## Ca2YCu3 in P4/mmm
PET-MAD-S 1.6 (machine-learned potential) results
arithmetic mean of the Voigt and Reuss shear moduli: 25.27 GPa
Young's modulus (Voigt–Reuss–Hill average): 64.60 GPa
c11: 82.65 GPa
c12: 31.36 GPa
c13: 30.67 GPa
c33: 85.86 GPa

## ScRbO2 in P6_3/mmc, +2% uniaxial strain parallel to [1-100]
MS0 results
total energy per atom referenced to zero strain: 4.022 meV atom⁻¹
uniaxial stress (+ tensile, − compressive): 3.869 GPa

## A15 SnMo3, (110) biaxial strain, ε = -0.8%
HISS results
atomic volume: 15.9 Å³ per atom

## AsSO3F in P2_1/m
LDA results
me*: 0.79 m₀

## Cs2ThBr5I in I4mm, +0.8% uniaxial strain along [100]
vdW-DF-cx results
theoretical minimum vertical band gap: 3.704 eV

## Zn5Sr in P6/mmm
HSE06 results
mean density of states in a window of roughly ±0.2 eV centred on EF: 0.403 states/eV per atom

## AlNiRuZr in F-43m
PBEsol results
atomic volume: 14.6 Å³ per atom

## Co5NbTi4 in P4/mmm
r²SCAN+rVV10 results
atomic volume: 13.5 Å³ per atom

## SbNbO4 in Cmc2_1, +1.6% biaxial strain in (001), no Poisson relaxation
HSE06 results
theoretical minimum vertical band gap: 3.627 eV
total energy per atom referenced to zero strain: 5.911 meV atom⁻¹
average in-plane stress (tensile positive): 4.082 GPa
measured: unstrained SbNbO4 (Pna21): band gap = 3.12 eV (powder)

## GaSr2O4 in I4/mmm
PBEsol results
arithmetic mean of the Voigt and Reuss shear moduli: 41.91 GPa
Young's modulus (Voigt–Reuss–Hill average): 112.0 GPa
c11: 186.4 GPa
c12: 50.44 GPa
c13: 89.23 GPa
c33: 211.6 GPa

## ordered Ba0.5Ca0.5S in R-3m
HSE06 results
atomic volume: 27.8 Å³ per atom

## Sn6S5Se in P-3m1
r²SCAN+SOC results
atomic volume: 24.9 Å³ per atom